Simulation summary

r2SCAN on r2SCAN+rVV10 geometries run on Si36O75H6 model of amorphous SiO2 with a 1:6 OH-to-Si ratio, one H2 molecule, at one cell's bottleneck, in a ring of 9 Si and 9 O atoms, centred 1.98 Å from the nearest atom of the undisturbed glass, closest contact H to H 2.04 Å (remark: not checked against measurements; the glass is a bond-switching model) finished: overall permeation barrier along the optimal minimum-energy path (MEP) through the glass, referenced to the isolated gas species = 0.55 eV, percolation barrier for diffusion through the glass, measured from the deepest site = 0.58 eV
r2SCAN run on HfO2 (monoclinic, P21/c) with an overall Y cation-site occupancy of 6.25%, a compensating O-site vacancy fraction of 1.56% and dopants filling in sequence consecutive cation planes parallel to the polar phase's ac plane, stress-free, Hf30Y2O63 cell finished: shortest lattice parameter of the pseudocubic cell = 5.137 Å, b_pc (a_pc ≤ b_pc ≤ c_pc) = 5.195 Å, longest pseudocubic axis = 5.310 Å
ωB97M-V/SMD//B3LYP-D4 run on the first transition state in the aqueous cleavage of the Si-N bond of Si(NH2)3-NHSiF3 (a cluster model of silicon nitride) by water, 3 further explicit waters, in pure water, associative path; at this point: Si-O forms finished: WBI(Si–N_leaving) = 0.72, net atomic charge of the silicon centre from intrinsic atomic orbitals = 1.75 e, IAO charge q(N) of the leaving atom = -1.26 e, WBI of the forming Si–O bond = 0.14
r2SCAN run on Au [Fm-3m], free-standing 0.56 nm diameter [111] nanowire, 10 atoms per repeat (remark: partly reconstructed from the ideal cut) finished: mean bond-length relaxation (d_relaxed − d_ideal)/d_ideal from the ideal cut = -1.4 %, largest center-to-center distance between atoms across the nanowire = 4.4 Å
HSE06 on r2SCAN geometries run on low-density amorphous InGaZnO4 (5.24 g/cm³), In atom (bonded to 4 O at 2.02 to 2.09 Å), defect-free, quenched sample 7 (remark: such values missed their lab check, which had only other elements; a learned potential made the glass) finished: indium-115 quadrupolar coupling C_Q = 290 MHz
ωB97X-D3(BJ) run on gaseous RhF(NH2), name: amidofluororhodium (remark: a ground state's spin is unsure) finished: Hirshfeld charge on Rh = 0.50 e, Hirshfeld charge on F = -0.36 e, Hirshfeld charge of the amido ligand = -0.13 e, Hirshfeld spin density on Rh = 2.39, Hirshfeld spin density on F = 0.20, Hirshfeld N_α − N_β for the amido ligand = 0.41
ωB97M-V//ωB97X-D3(BJ) run on the gas-phase dissociation AlH2(OEt)⁺ → AlH2 + OEt⁺ (rearranged) (remark: not checked against measurements) finished: E_diss at 0 K = 1.65 eV
r2SCAN run on wurtzite GaN alloyed with Ca and Zr at 12.5% and 12.5% of the cation sites, respectively, stress-free, one quasi-random Ga36Ca6Zr6N48 cell, single domain (remark: the same calculation in r2SCAN+rVV10 missed its lab check) finished: piezoelectric tensor component d33 = 8.7 pm/V, piezoelectric tensor component d31 = -3.6 pm/V, piezoelectric tensor component d15 = -3.5 pm/V, d33,f piezo coefficient of a clamped thin film (c-axis direction) = 5.57 pm/V
DD-r2SCAN run on alpha-quartz silicon dioxide, F_O–V_O complex, in its lowest form at each charge (remark: not checked against measurements) finished: lowest eigenvalue of the elastic dipole tensor in charge state +1, with the Fermi level at the VBM (positive for lattice expansion) = -10.5 eV, middle eigenvalue of the elastic dipole tensor, charge state +1, E_F at the valence band maximum (positive for lattice expansion) = -0.5 eV, highest principal component of the elastic dipole tensor, P_max (charge state +1, Fermi level at the valence band maximum, positive for expansion of the host) = 1.1 eV
r2SCAN on r2SCAN+rVV10 geometries run on a-Si:H (10% H, H12Si108 cell), reaction Si-Si + NH3 → Si-NH2 + H-Si of one molecule with one Si-Si bond, at one 2.49 Å bond picked for a low transition state, with the attacked Si bonded to 4 Si, and the leaving Si to 4 Si at angles of 82°, 111° and 132° to the bond (remark: barely checked against measurements; a learned potential made the glass; probably about 0.2 eV too low, to judge by coupled cluster on molecules; the highest of 2 saddles) finished: barrier height from the molecule's lowest-energy configuration adjacent to the bond = 0.48 eV
r2SCAN run on indium zinc oxide (amorphous, 1 In per 2 Zn), O atom (bonded to 2 In and 3 Zn; 3.07 Å from the defect) at interstitial H (charge +1; as a hydroxyl; nearest metals Zn at 2.5 Å, In at 2.5 Å, In at 2.7 Å, In at 2.7 Å and In at 2.8 Å) (remark: such values missed their lab check; a learned potential made the glass) finished: NQCC C_Q for ¹⁷O = 2.67 MHz, electric-field-gradient (EFG) asymmetry η = 0.60
LDA run on sphalerite-structure Al0.75Sc0.25N:Lu (8.33 at.% of cations), stress-free, one quasi-random Al32Sc12Lu4N48 cell (remark: not checked against measurements) finished: energy above the wurtzite phase = 115.4 meV per formula unit
r2SCAN run on ferroelectric orthorhombic phase of ZrO2 with 12.5% Ce on cation sites, the dopants in a cluster of adjacent sites, stress-free, Zr28Ce4O64 cell, uniform polarization reversal with the polar and spacer layers swapping roles (remark: not checked against measurements) finished: ferroelectric switching energy barrier = 22.1 meV per formula unit, energy of the polarization-reversed state with respect to the starting state, for a fixed dopant arrangement = 7.3 meV per formula unit, ferroelectric polarization P_s along c, half of the total reversal 2P_s = 43.9 μC/cm2
rev-vdW-DF2//r2SCAN+rVV10 run on adsorbate-free hexagonal La2O3(0001) surface, reaction La* + 3 HCl(g) + PEt3(g) → La vacancy holding 3 H + LaCl3(PEt3)(g) at a top La atom (originally bonded to 6 O), 1.20 nm² cell (remark: not checked against measurements) finished: total reaction energy per atom removed = -2.14 eV
LAK on r2SCAN geometries run on amorphous InGaZnO_x (In/Ga/Zn molar ratio 1/1/4), O atom (neighbours Zn at 1.97 Å (which has 5 O), In at 2.09 Å (5 O), Zn at 2.10 Å (5 O), In at 2.22 Å (5 O); 2.57 Å from the defect) at interstitial H (charge 0; as H on metal; nearest metals Zn at 1.7 Å, In at 2.0 Å, Zn at 2.7 Å, In at 2.8 Å and Zn at 3.2 Å) (remark: a learned potential made the glass; the structure isn't a minimum in HSE06; this form is never the stable one in HSE06) finished: integrated s spin density within the atom's PAW sphere = 0.002 electrons, on-site p spin magnetisation within the PAW radius = 0.091 electrons
PBE0-D4//rev-vdW-DF2 run on solid Ir(C5Me5)(cod), molecular crystal, space group P21/c, 4 formula units per primitive cell, hypothetical packing copied from the Co analogue (remark: the same calculation in rev-vdW-DF2 missed its lab check on differences between like compounds) finished: vibrationless sublimation energy Δ_subE at 0 K = 98.2 kJ/mol, ΔH_subl at 298 K (est., static energy less 2RT) = 93.3 kJ/mol, D4 term of the sublimation energy excluding zero-point and thermal effects = 112.4 kJ/mol
r2SCAN+rVV10 run on freestanding (011)-oriented HfO2 thin film 8 cation layers thick, cut from the ferroelectric orthorhombic Pca2_1 phase, polar axis c, 1×2 cell, with 3 × (F⁻ added on the positive face and O replaced by F on the negative face) per 74 Å² cell (remark: not checked against measurements; it may have no barrier to the lower form; only metastable) finished: distance between cation planes 7 and 8, counting from the positively polarised side = 1.670 Å
HSE06 run on substitutional fluorine impurity (F_O) in amorphous In-Ga-Zn-O of composition In:Ga:Zn = 2:1:1, at an O site originally bonded to Ga at 1.87 Å, In at 2.05 Å, In at 2.14 Å (remark: a learned potential made the glass; not checked against measurements; one site in one model) finished: energy change on filling the oxygen vacancy from ½F2 (charge 0 before and +1 after, Fermi level at the conduction band edge, negative if favourable) = -3.95 eV, energy change on filling the oxygen vacancy from ½F2 (charge +2 before and +1 after, Fermi level at the conduction band edge, negative if favourable) = -4.95 eV
rev-vdW-DF2 run on gaseous Ca(C2H12B2N)2(dme) (C2H12B2N has SMILES [BH3-][N+]([BH3-])(C)C), from the crystal with space group P-1, 4 formula units per primitive cell finished: total dipole moment μ_tot = 5.93 D, average Ca–O bond length = 2.448 Å, average Ca–B bond length = 2.733 Å
r2SCAN run on diffusion of the interstitial H along the Σ5 (310)[001] symmetric tilt grain boundary in CsCl-type NiAl (remark: not checked against measurements) finished: E_m along [001] = 0.29 eV, E_m along [1-30] = 1.07 eV, minimum migration barrier over directions, relative to the bulk value = -0.27 eV, migration barrier in the easiest direction minus the bulk's, plus the segregation energy = -1.07 eV
RPBE on r2SCAN geometries run on cubic iridium (Ir) [Fm-3m], Pb_Ir at the unstable stacking fault along the 1/6[11-2] slip path on (111) (remark: not checked against measurements) finished: segregation energy at the site closest to the fault plane (negative = bound) = -0.441 eV
rev-vdW-DF2//r2SCAN+rVV10 run on HCOOH adsorbed on a free monolayer of WSe2, coverage 0.66 per nm², intact (remark: not checked against measurements) finished: adsorption energy (negative if bound) = -0.21 eV
B2GP-PLYP-D3(BJ)//ωB97X-D3(BJ) run on gas-phase dissociation SnH2(thf) → SnH(thf) + H, thf: tetrahydrofuran (remark: not checked against measurements) finished: ΔE_diss(0 K) = 2.67 eV
B3LYP-D4/C-PCM run on first transition state in the aqueous oxidation of the Si-Si bond of Si(OH)3-SiH3 (a cluster model of silicon) by H2O2, 3 further explicit waters, etchant at 1 mol/L, multistep oxidation; at this point: Si-O forms and H transfer finished: Si-Si bond distance (bond to the leaving group) = 2.352 Å, magnitude of the imaginary frequency ν‡ = 324 1/cm, forming Si–O bond distance = 1.973 Å, ∠(incoming group···central atom–leaving group) = 88 °
PBE0-D3(BJ)/SMD//B3LYP-D4 run on Si(CH3)(OH)2–OSiH3 + H2PO4⁻(aq) (Si–O cleavage, low-k SiCOH cluster model), 3 further explicit waters, etchant at 1 mol/L, associative path (remark: this method missed its lab check) finished: G(reactant complex) − G(separated reactants) at 25 °C = -2.3 kJ/mol, relative Gibbs energy of TS1 (Si-O formation, 25 °C, separated reactants taken as zero) = 58.0 kJ/mol, ΔG of the adduct intermediate with respect to the separate reactants at 25 °C = 51.5 kJ/mol, Gibbs free energy ΔG at 25 °C of the second transition state, in which the Si–O bond breaks and H is transferred, referenced to infinitely separated reactants = 69.2 kJ/mol, product-complex free energy at 25 °C, referenced to the free reactants = 3.4 kJ/mol
rev-vdW-DF2 run on AlH3F(ads) on Ru(0001) finished: adsorbate net charge from Bader charge analysis = 0.25 e, change in work function due to adsorption of one adsorbate per 1.02 nm² = 0.43 eV, largest harmonic frequency of the adsorbed species = 1732 1/cm
transition-state theory on CCSD(T)//PBE0-D3(BJ) run on gas-phase reaction BH2(NiPr2) → BH2(NHiPr) + propene (remark: not checked against measurements) finished: base-10 logarithm of the high-pressure limiting rate constant (in s⁻¹) at 200 °C = -24.7, base-10 logarithm of the high-pressure limiting rate constant (in s⁻¹) at 300 °C = -17.9, base-10 logarithm of the high-pressure limiting rate constant (in s⁻¹) at 400 °C = -13.1
RPBE run on Σ83(735)[11-2] symmetric tilt grain boundary in fcc silver (remark: the same calculation in r2SCAN missed its lab check) finished: γ_GB = 0.432 J m-2
LDA run on wurtzite AlN alloyed with Li and P at 8.33% and 8.33% of the cation sites, respectively, stress-free, one quasi-random Al40Li4P4N48 cell, single domain (remark: not checked against measurements) finished: e33 = 1.49 C m⁻², e31 = -0.62 C m⁻², e15 = -0.33 C m⁻², piezoelectric modulus e31,f of a laterally clamped film = -1.18 C m⁻²
r2SCAN+rVV10 run on one Li atom on free-standing pristine monolayer 1H-MoSe2 (remark: not checked against measurements) finished: activation energy for penetration of the sheet from the site where it lands = 2.74 eV
ωB97M-V//ωB97X-D3(BJ) run on gas-phase dissociative electron attachment e⁻ + SnH2(iPr) → SnH2 + iPr⁻ (remark: not checked against measurements) finished: 0 K thermochemical threshold energy = 1.68 eV
HSE06 run on Pca21-phase HfO2 doped with 12.5% Y and 6.25% Ce (cation-site basis) and containing 3.12% compensating O vacancies (O-site basis), stress-free, one quasi-random Hf26Y4Ce2O62 cell (remark: not checked against measurements; the polar phase is strongly distorted) finished: bulk modulus (Voigt–Reuss–Hill average) = 205 GPa, G_H = 81 GPa